{"compound": "isolated Mo adatom on W(110) under 1.5% biaxial tensile strain", "method": "RPBE", "remark": "not checked against measurements", "adatom migration barrier for hopping in the most favourable direction [eV]": 0.794}
{"compound": "B-doped wurtzite Al0.75Sc0.25N with B on 2.08% of cation sites", "system": "zero stress, single Al35Sc12BN48 SQS, homogeneous polarization switching via the nonpolar h-BN-like phase", "method": "DFT-PBEsol", "remark": "not checked against measurements", "activation barrier for ferroelectric switching [meV per formula unit]": 88.9, "total energy change on polarization reversal with the dopant configuration frozen [meV per formula unit]": 0.5}
{"compound": "second transition state in the aqueous cleavage of the Si-N bond of Si(OSiH3)2(NH2)-NHSiH3 (a cluster model of silicon oxynitride) by HF2⁻", "system": "3 further explicit waters, etchant at 1 mol/L, associative path; at this point: Si-F forms", "method": "ωB97M-V/SMD//B3LYP-D4", "Si-N Wiberg bond order (bond to the leaving group)": 0.70, "IAO-derived charge of the silicon center [e]": 1.84, "intrinsic atomic orbital (IAO) charge of the departing nitrogen [e]": -1.20, "forming-bond Si–F Wiberg index": 0.13}
{"compound": "BH3 adsorbed on bare Ru(0001)", "system": "coverage 0.99 per nm², intact", "method": "r²SCAN+rVV10", "shortest interfacial B-Ru bond, adsorbate B to substrate Ru [Å]": 2.13, "shortest interfacial H-Ru bond, adsorbate H to substrate Ru [Å]": 1.83, "largest adsorption-induced change in B-H bond length [Å]": 0.129}
{"compound": "gaseous BH(OMe)", "system": "name: hydrido(methoxo)boron", "method": "binary-encounter-Bethe (BEB) theory on Hartree-Fock orbitals with an ωB97M-V threshold", "remark": "not checked against measurements", "50 eV total electron ionisation (EI) cross-section [Å²]": 5.97, "70 eV total electron ionisation (EI) cross-section [Å²]": 6.43, "100 eV total electron ionisation (EI) cross-section [Å²]": 6.35, "200 eV total electron ionisation (EI) cross-section [Å²]": 5.14, "500 eV total electron ionisation (EI) cross-section [Å²]": 3.07, "1000 eV total electron ionisation (EI) cross-section [Å²]": 1.87}
{"compound": "amorphous 4:2:3 indium-gallium-zinc oxide", "system": "H atom (neighbours Zn at 1.72 Å (which has 4 O), In at 2.38 Å (5 O); nearest O at 2.33 and 2.63 Å) with the most spin in its sphere at interstitial H (charge 0; as H on metal; nearest metals Zn at 1.7 Å, In at 2.4 Å, Zn at 3.0 Å, In at 3.2 Å and Zn at 3.2 Å)", "method": "HSE06 on r²SCAN geometries", "remark": "a learned potential made the glass; the structure isn't a minimum in HSE06; this form is never the stable one in HSE06", "¹H Fermi contact hyperfine coupling [MHz]": 940, "smallest-magnitude principal value of the ¹H hyperfine tensor [MHz]": 938, "¹H A-tensor principal value (middle by absolute value) [MHz]": 940, "largest-magnitude eigenvalue of the ¹H hyperfine matrix [MHz]": 943}
{"compound": "polar orthorhombic (Pca2_1) HfO2, La on 3.12% of cation sites, Sc on 3.12% of cation sites, compensating O vacancies on 1.56% of O sites", "system": "fully relaxed, single Hf30LaScO63 SQS", "method": "DFT-HSE06", "remark": "not checked against measurements", "computed band gap Eg (counting any defect levels) [eV]": 5.07}
{"compound": "amorphous GaZnO_x (Ga/Zn = 5/1)", "system": "O atom (neighbours Ga at 1.83 Å (which has 5 O), Ga at 1.90 Å (4 O), Zn at 1.99 Å (4 O); 1.79 Å from the defect) at an O vacancy holding one H (charge -1; as H on metal; the missing O was bonded to 2 Ga and 2 Zn; nearest metals Ga at 1.4 Å, Ga at 1.7 Å, Ga at 2.1 Å, Ga at 3.0 Å and Ga at 3.6 Å)", "method": "HSE06 ΔSCF on r²SCAN geometries", "remark": "not checked against measurements; a learned potential made the glass; metals trap two of the electrons, and in HSE06 such forms are almost never as stable as charge +1; without the cell's charged background, about 0.2 eV higher per unit of positive charge", "O 1s BE shift vs. mean O BE of the defect-free film [eV]": -1.18}
{"compound": "Ta2N", "space_group": "P-31m, #162", "system": "vacancy-assisted Ru migration, on the Ta sublattice, in a pair with one Ta vacancy", "method": "PBEsol on r²SCAN geometries", "remark": "not checked against measurements; activation energies built on it missed their lab check", "barrier to migration parallel to the (001) plane [eV]": 3.41, "upper bound on the 3D migration barrier [eV]": 3.68, "highest transition-state energy among the impurity hops, referenced to the ground-state impurity–vacancy complex [eV]": 3.06}
{"compound": "reaction RuCl2(CO)3(g) + 4 Al(CH3)3(g) → RuAl2(s) + 2 Al(CH3)2Cl(g) + 3 CO(g) + 8 CH3(g)", "method": "optB88-vdW//rev-vdW-DF2", "remark": "this method missed its lab check, putting depositions too far uphill", "reaction energy (electronic) [eV]": 12.04, "reaction Gibbs energy at 200 °C with all gaseous species at partial pressures of 1 bar [eV]": 6.14, "reaction Gibbs energy at 300 °C with all gaseous species at partial pressures of 1 bar [eV]": 5.08, "reaction Gibbs energy at 400 °C with all gaseous species at partial pressures of 1 bar [eV]": 4.04}
{"compound": "GeH4 adsorbed on bare TiN(111), ending in Ti", "system": "coverage 1.08 per nm², reacted: split into GeH (on Ti) and 3 × H (on Ti), 3 Ge-H bonds opened", "method": "r²SCAN+rVV10", "remark": "may include a change of the slab's magnetic state; the slab's magnetism is unchecked; the slab's magnetism is probably much exaggerated", "adsorbate Bader charge (all original atoms) [e]": -3.20, "adsorption-induced work function change [eV]": 0.05, "absolute net spin population of the adsorbate from Hirshfeld analysis [Bohr magnetons]": 0.04}
{"compound": "alpha-quartz SiO2", "space_group": "P3221, #154", "system": "As dopant on a Si site neighboring a F dopant on an O site, defect charge of 0", "method": "DFT-r2SCAN", "remark": "such values missed their lab check", "initial-state O 1s BE shift vs. the perfect crystal (avg. of 2 atoms, 4.0 Å from defect center) [eV]": 0.01, "O 1s EB(defective) − EB(pristine) in the initial-state picture for an atom 4.4 Å from the defect centre [eV]": 0.09, "O 1s EB(defective) − EB(pristine) in the initial-state picture for an atom 4.5 Å from the defect centre [eV]": -0.03, "O 1s EB(defective) − EB(pristine) in the initial-state picture for an atom 4.7 Å from the defect centre [eV]": 0.12, "Si 2p EB(defective) − EB(pristine) in the initial-state picture for an atom 5.0 Å from the defect centre [eV]": -0.17}
{"compound": "Ta_Ni substitutional defect 0.7 Å beneath the Ni-terminated (100) surface of δ-Ni2Si", "system": "b < a < c setting", "method": "rev-vdW-DF2", "remark": "this method missed its lab check on pure metals; a host atom moved far off its site; reference state: a whole plane shifted sideways, so it may depend on the slab's size", "energy change on moving the impurity to this site from an equivalent site 3.8 Å below the surface [eV]": 0.08}
{"compound": "the reaction NH3* + I* → NH2* + HI* on Si-terminated NbSi2(10-12)", "method": "rev-vdW-DF2", "remark": "not checked against measurements", "reaction energy E_rxn, non-interacting separate adsorbates [eV]": 0.93}
{"compound": "Ti at the coincidence interface of Ru(0001) with O-terminated α-quartz SiO2(0001)", "system": "one solute atom per 0.82 nm², matched at 13:4 surface cells, rotated by 13.9°, SiO2 strained by -0.9% and -0.9%", "method": "DFT-r2SCAN", "remark": "this method missed its lab check; an idealized interface, with no sites tried inside the SiO2; a lower, rearranged form isn't counted; the fracture surfaces are metastable; the bare oxygen-rich face may have a lower form", "free-surface minus interface segregation energy per solute atom (Rice-Wang, negative = embrittling), with the solute on the Ru fracture surface [eV]": 2.08, "ΔW_sep per unit area, solute staying with the Ru slab on separation [J m-2]": 0.40}
{"compound": "bilayer of MoSSe (Se-Mo-S from the bottom) on MoSSe (S-Mo-Se from the bottom) in AbA CbC stacking", "system": "registry given bottom first, anions in caps", "method": "DFT (LDA)", "remark": "not checked against measurements", "E_VBM − E_vac (top side) [eV]": -6.132, "E_CBM − E_vac (top side) [eV]": -4.748}